First-principles data

Compound  Case  Functional  Remark  q for E_VBM ≤ EF ≤ E_CBM in a-InGaZnO4 [e]
Ga-site Sn near the a-Al2O3/a-InGaZnO4 interface  in the amorphous InGaZnO4, 2.5 Å away from interface 2  r2SCAN  one site in one model; shallow levels aren't counted  1
regular Ga atom (as a self-trapping site) near the interface of amorphous SiO2 on amorphous InGaZnO4  4-coordinated site (all O) in amorphous InGaZnO4, 5.4 Å away from interface 1  TASK  one site in one model; shallow levels aren't counted  0.00